DFT results

Calculations on CoMo2Ru3 (#187) with SevenNet-0 (machine-learned potential) yield a single-crystal elastic constant C11 of 287.8 GPa, a single-crystal elastic constant C12 of 304.9 GPa, a single-crystal elastic constant C13 of 207.1 GPa, a single-crystal elastic constant C33 of 343.2 GPa and a single-crystal elastic constant C44 of 16.10 GPa.
With PET-MAD-S 1.6 (machine-learned potential), we obtain for Ag2CdSnS2Se2 (Aem2) a heat of formation of -0.36 eV/atom.
With DFT-PBEsol, we obtain for Ni7Si (Fm-3m) (+2.4% uniaxial strain along [111], other dimensions held) a magnetization M of 0.33 Bohr magnetons per atom.
Calculations on Ag3Ba2CuO4 (#12) ((001)-plane biaxial strain: +2.4%) with CHGNet 0.3.0 (machine-learned potential) yield a mean atomic volume of 19.4 Å³/atom.
With DFT (r2SCAN), we obtain for CuInSn (#216) a heat of formation of -0.01 eV/atom.
With rev-vdW-DF2, we obtain for S3Se2TeTi3 (#156) a N(E) within ~0.2 eV of EF of 0.699 states/eV per atom.
Calculations on Hf2O7Sc2 (#227) with DFT (r2SCAN) (remark: doubtful) yield a reciprocal of the direction-averaged inverse hole effective mass of 1.102 m0.
Calculations on Ag2IrMn3 (#6) ((001)-plane biaxial strain: -3%) with DFT-PBEsol yield a longest Ir–X distance (X = first-shell neighbor) of 3.034 Å and an out-of-plane strain ε⊥ for the (001) orientation of 4.488 %.
Calculations on F6MgZn2 (#162) with DFT (LDA) yield an average electron effective mass of 0.46 m0.
With vdW-DF3-opt1, we obtain for Al3PtTaTi (#164) (62% unlike-species pairs, P-3m1 ordering) (remark: doubtful: it includes the strain energy of another functional's geometry) a heat of formation of -0.63 eV/atom.
Calculations on C6Mo2NbSi3 (#156) with OFR2 (remark: doubtful: it includes the strain energy of another functional's geometry) yield a heat of formation of 0.04 eV/atom.
Calculations on FeLuSi (#129) with mBEEF (remark: doubtful: a missing or small moment may come from starting with too little spin, or none) yield a heat of formation of -0.52 eV/atom.